Ta₂AgKO₆ (R32) by DFT (r2SCAN) -> ρ_calc 8.03 g/cm³, energy above the lowest-energy combination of other phases 19 meV atom⁻¹, atomization energy per atom 6.24 eV atom⁻¹
TlLiS₂ (I4̄2d) by r2SCAN+rVV10 -> ρ_calc 4.91 g/cm³, energy above the lowest-energy combination of other phases -18 meV atom⁻¹, atomization energy per atom 3.28 eV atom⁻¹
sodium thioarsenite (Pm3̄m) by r2SCAN+rVV10 -> ρ_calc 2.60 g/cm³, energy above the lowest-energy combination of other phases 263 meV atom⁻¹, atomization energy per atom 3.00 eV atom⁻¹, DOS at the Fermi level 0.01 per eV per atom; vs lab value: Na3AsS3 (P213): density = 2.47 g/cm³
Ca7Al (Fm-3m) by DFT (PBE) -> ρ_calc 1.71 g/cm³, energy above the lowest-energy combination of other phases 123 meV atom⁻¹, atomization energy per atom 2.05 eV atom⁻¹, DOS at the Fermi level 1.14 per eV per atom